| compound | system | theory | remark | ⁶⁹Ga isotropic hyperfine coupling [MHz] | Ga-69 dipolar hyperfine constant A_dip (A∥ = A_iso + 2A_dip) [MHz] |
|---|---|---|---|---|---|
| wurtzite GaN | defect pair of substitutional As on the N site and substitutional Mg on the Ga site (As_N–Mg_Ga), charge 0, spin 1/2, about C3v symmetry, nucleus: Ga with 4 N at 1.94 to 1.95 Å, 4.64 Å from the atom with the most spin, mean of 6 alike | DFT-HSE06 | the isotropic part lacks core polarization | -4.44 | 0.81 |